Simulation summary

Na2SnH6 (Fm-3m, no. 225) | MGGAC | hole conductivity effective mass (directional harmonic mean): 0.719 m0
SnSe (P3m1) | r²SCAN+rVV10 | electronic DOS in a window of about ±0.2 eV centered on the Fermi energy: 0.042 states/eV per atom
LaSc2InN (P4/mmm, no. 123) | HISS | calculated electronic band gap: 0.00 eV
CsGaH4 (F-43m, no. 216) | r²SCAN | lowest optical phonon frequency at Γ (imaginary shown as negative): 73.15 1/cm | average high-frequency dielectric constant: 2.489 | directionally averaged long-wavelength refractive index: 1.578 | birefringence Δn (ne − no): 0.000